Computed values

monoclinic Sr2HfPtO6 in C2/m, V_{Sr}× defect, supercell size: 30 atoms, reference: pure elements; r²SCAN; formation energy E_f 8.23 eV